DFT results

DFT-r2SCAN predicts that interstitial B at the coincidence interface of B20 CoSi(001) with O-terminated α-quartz SiO2(0001) (areal solute density 1/1.54 nm⁻², commensurate 8:7 surface cells, θ = 0°, ε(SiO2) = 2.9%, 1.8%) (remark: this method missed its lab check; an idealized interface, with no sites tried inside the SiO2; the partner has distorted; the host has moments that may be an artifact; the interface was relaxed in a higher electronic state; the conductor would break within itself first; the fracture surfaces are metastable; the bare oxygen-rich face may have a lower form) has a Rice-Wang change in work of separation per solute atom, solute on the CoSi fracture surface (negative if embrittling) of 0.10 eV and a solute effect on work of separation, ΔW_sep per unit area, solute on the CoSi cleavage surface of 0.01 J/m2.
r²SCAN+rVV10 gives (1-ethyl-1,4-cyclohexadiene)(ethylbenzene)ruthenium adsorbed on a full inhibitor layer of acetic acid (bound by AcOH → C2H3O2* + ½ H2; 5.6 per nm²) on clean (100) surface of TiN (A = 1.78 nm² per cell) (remark: not checked against measurements; its electronic state is in doubt) an adsorption energy of the intact molecule, negative when bound of -0.63 eV.
HSE06 (partly with r²SCAN force constants) + T-matrix and Boltzmann transport gives substitutional Ge on the In site in cubic indium phosphide (space group No. 216) (q = +1, no scattering by free electrons or holes) (remark: the same calculation in r2SCAN missed its lab check on dopants that give free carriers; the defect's scattering is probably a little low) a critical defect concentration for a 10% drop in κ_L at 300 K of 1e+19 cm^-3 and a critical defect concentration for a 50% drop in κ_L at 300 K of 1.5e+20 cm^-3.
r²SCAN-D4//PBE0-D3(BJ) gives the gas-phase reaction Ir(allyl)(CO)2 + NH3 → Ir(NH2)(CO)2 + propene (remark: not checked against measurements) a 298 K reaction enthalpy of 65.7 kJ mol⁻¹.
PBE0-D3(BJ) gives gaseous InMe(NMe2)2 a permanent electric dipole moment of 0.68 D, a HOMO level of -5.48 eV, a computed HOMO/LUMO gap, ΔE_H-L of 4.92 eV, a zero-point correction of 519.0 kJ mol⁻¹, an entropy at 298 K and standard pressure of 492 J/(mol K) and a harmonic wavenumber of the most intense infrared absorption of 2949 1/cm.
scalar-relativistic r²SCAN predicts that an isolated pair of neutral He and Zr atoms (lowest electronic state found, spin-unrestricted) has an expectation value of S² at a separation of 2.2 Å of 6.00 and an expectation value of S² at a separation of 2.4 Å of 6.00.
ωB97M-V/SMD//B3LYP-D4 gives the second saddle point along the path for aqueous-phase Si–N cleavage by HF2⁻ in a Si(OH)3–N(SiH3)2 cluster representing silicon nitride (3 further explicit waters, etchant at 1 mol/L, associative path; at this point: H transfer) a Si–N(leaving group) Wiberg bond index of 0.48, an IAO charge on the central Si atom of 1.86 e and a partial charge on the leaving nitrogen from intrinsic atomic orbital analysis of -1.26 e.
BEEF-vdW on rev-vdW-DF2 geometries predicts that an ordered monolayer of the thiol C8H18S (R-SH → RS* + H*, R = octyl, H* on a surface anion) on bare rutile SnO2(110) (coverage 3.11 molecules nm⁻², 2 per surface cell) (remark: this kind of calculation missed its lab check; sensitive to the slab's thickness; such changes were mostly too negative) has a ΔWF upon coating (vacuum-level offset, band bending not included) of -1.33 eV.
r²SCAN+rVV10//rev-vdW-DF2 gives adsorbed C2H2 on Si-terminated tetragonal MoSi2(112) (remark: the same calculation in rev-vdW-DF2 missed its lab check) a chemisorption or physisorption energy (negative if bound) of -2.58 eV and a formation energy ΔE_f with respect to gaseous CH4 and H2 of 2.33 eV.
RPBE ΔSCF on r²SCAN+rVV10 geometries predicts that an F atom (in C4F2; bonded to C; one of 2 alike) of reacted hexafluorobutadiene (split into C4F2 (on N and Ta) and 4 × F (on Ta)) on distorted cubic TaN(100) without adsorbates (at a coverage of 0.65/nm²) (remark: not checked against measurements; the thin slab distorts; the surface is metastable, as it has a lower form; the slab is probably too thin, so it may be 0.4 eV off; other products may be lower) has a F 1s XPS chemical shift from F in the 1.35 Å F–C bond of gas-phase C4F6 (work function of the adsorbate-free surface added) of -3.89 eV.
HSE06 ΔSCF on r²SCAN+rVV10 geometries gives a surface Hf atom (bonded to 5 O and N, and to O of the adsorbate; 1.2 Å below the adsorbate-free surface's top heavy atom) beside reacted acetic acid (split into C2H3O2 (on Hf) and H (on N)) on aminated (001)-oriented monoclinic HfO2 with surface densities of 3.8 nm⁻² for bridging NH2 and 3.8 nm⁻² for bridging OH (at a coverage of 0.95/nm²) (remark: its lab check passed, but had no case like this; the surface is metastable, as it has a lower form; its calibration, in a metal, may not carry over; other products may be lower; less sure for a transition metal in a compound) a binding energy E_b of the hafnium 4f7/2 level with respect to the vacuum level of the surface without adsorbates (calibrated to one measured line) of 20.79 eV.
RPBE gives lithium niobate (space group No. 161) (structure type LiNbO3, shear plane (11-20), shear direction [1-100], other σ_ij = 0) (remark: the same calculation in r2SCAN missed its lab check; the crystal gives way abruptly) an ideal shear strength τ_max (first peak of true stress vs. strain) of 4.57 GPa.
scalar-relativistic r²SCAN predicts that a pair of neutral Sc and Sb atoms in vacuum (lowest-lying electronic state obtained) has a HOMO energy at 0.6 Å of -3.67 eV, a HOMO energy at 0.7 Å of -3.21 eV, a HOMO energy at 0.8 Å of -3.75 eV, a HOMO energy at 0.9 Å of -4.60 eV, a HOMO energy at 1 Å of -4.53 eV and a HOMO energy at 1.1 Å of -4.29 eV.
r²SCAN-D4//ωB97X-D3(BJ) gives Cl-atom loss on electron ionization of gaseous HfCl3(O2CH) (products: HfCl2(O2CH)⁺ + Cl + 2 e⁻) (remark: not checked against measurements) a reaction threshold energy from thermochemistry at 0 K of 11.87 eV.
HSE06 on r²SCAN+rVV10 geometries gives an unsupported 6-cation-layer ZrO2 (010) slab cleaved from the monoclinic P21/c phase (after adsorption of 1 H2O per 27 Å² on each of the two surfaces) (remark: not checked against measurements) an E − E_ref (ref.: bulk monoclinic P21/c with isolated H2O at 0 K) of 172.3 meV per cation.
DFT-r2SCAN predicts that Bi replacing Rh at the coherent twin interface with (111) twin plane in rhodium (space group No. 225) has a net atomic charge of Bi from Bader analysis, site nearest the fault plane of 0.67 e, a nearest-neighbor distance of Bi on the site nearest the fault plane of 2.75 Å, a net atomic charge of Bi from Bader analysis, far from the fault of 0.68 e, a shortest interatomic distance to Bi at a site far from the fault of 2.747 Å and a relaxation volume far from the fault of 8.9 Å³.
DFT-r2SCAN gives an O atom (bonded to 1 In and 3 Zn; 3.73 Å from the defect) at interstitial H (charge -1; as a hydroxyl; nearest metals Zn at 2.4 Å, Ga at 2.5 Å, Zn at 2.6 Å, In at 2.8 Å and In at 3.0 Å) in non-crystalline In–Ga–Zn oxide with [In]:[Ga]:[Zn] = 5:1:6 (remark: not checked against measurements; a learned potential made the glass; it may ionize in a larger cell; metals trap two of the electrons, and in HSE06 such forms are almost never as stable as charge +1; without the cell's charged background, about 0.2 eV higher per unit of positive charge; with the core hole its sign may differ) an O 1s binding energy shift in the initial-state approximation, relative to the O mean in the pristine film of 0.34 eV and an O 1s binding energy shift in the initial-state approximation, relative to the same atom without the defect of 0.28 eV.
HISS gives an O vacancy in amorphous In-Ga-Zn oxide (In:Ga:Zn = 2:3:1) (remark: a learned potential made the glass; not checked against measurements) a std. dev. over samples of the +2/0 transition energy level, most stable site for each charge of 0.11 eV.
r²SCAN-D4//ωB97X-D3(BJ) predicts that the gas-phase dissociative ionization e⁻ + InMe2(NC4H8) → InMe2⁺ + NC4H8 + 2 e⁻ (ligand: pyrrolidino) (remark: not checked against measurements) has a reaction threshold energy from thermochemistry at 0 K of 8.26 eV.
r²SCAN with half a core hole gives an O atom (neighbours Ga at 1.90 Å (which has 4 O), Zn at 1.96 Å (3 O), Zn at 2.08 Å (4 O), In at 2.26 Å (5 O); 2.98 Å from the defect) at an O vacancy (charge +2; the missing O was bonded to 1 In and 2 Zn; nearest metals Zn at 2.2 Å, In at 2.6 Å, Zn at 2.9 Å, Zn at 3.2 Å and In at 3.2 Å) in non-crystalline In–Ga–Zn oxide with [In]:[Ga]:[Zn] = 3:1:2 (remark: such values missed their lab check; a learned potential made the glass) an O K-edge XANES onset shift (same atom, with defect minus without) of 0.26 eV and a defect-induced shift of the same atom's O K-edge absorption centroid of 0.02 eV.
DFT-r2SCAN gives an O atom (bonded to 3 In and 1 Zn; 2.70 Å from the defect) at an O vacancy holding two H (charge +2; as one H on metal and a hydroxyl; the missing O was bonded to 3 In and 1 Zn; nearest metals Zn at 1.9 Å, In at 2.2 Å, In at 2.2 Å, In at 2.7 Å and Zn at 3.3 Å) in amorphous In-Zn oxide (In:Zn = 1:1) (remark: such values missed their lab check; a learned potential made the glass; the structure isn't a minimum in HSE06) a ¹⁷O quadrupole coupling C_Q (eQV_zz/h) of 1.10 MHz and a quadrupolar asymmetry parameter η_Q of 0.85.
DFT-r2SCAN gives O interstitial in amorphous In2O3 (mean across sites) (remark: a learned potential made the glass; not checked against measurements, and a related check on crystals missed; the RPA puts such levels lower in energy) an E_CBM - E(-2/0) of 0.38 eV.
HSE06 on r²SCAN+rVV10 geometries gives antipolar orthorhombic Hf0.5Zr0.5O2 (space group Pbca) in which yttrium and gadolinium substitute for 3.12% and 3.12% of the cations, respectively, and 1.56% of the oxygen sites are left empty to compensate (no applied stress, one SQS realization with cell contents Hf15Zr15YGdO63) (remark: not checked against measurements) a relative energy with respect to the ferroelectric Pca2_1 phase of -6.6 meV per formula unit.
r²SCAN+rVV10//rev-vdW-DF2 gives the reaction 4 [Al(N(CH3)2)3]2(g) + Ta(CH3)3Cl2(g) → Al3Ta(s) + 3 Al(N(CH3)2)2(CH3)(g) + 2 Al(N(CH3)2)2Cl(g) + 7 HN(CH3)2(g) + 7 CH3NCH2(g) (remark: this method missed its lab check, putting depositions too far uphill) a ZPE-uncorrected reaction energy (electronic energies only) of 18.34 eV, a Gibbs free energy of reaction at 200 °C and 1 bar partial pressure of each gas of 5.48 eV, a Gibbs free energy of reaction at 300 °C and 1 bar partial pressure of each gas of 3.00 eV and a Gibbs free energy of reaction at 400 °C and 1 bar partial pressure of each gas of 0.53 eV.